First-principles data

TaNi [P4/nmm] by HISS+SOC → N(E) within ~0.2 eV of EF 0.378 states/eV per atom, average vF 5.940 10⁵ m/s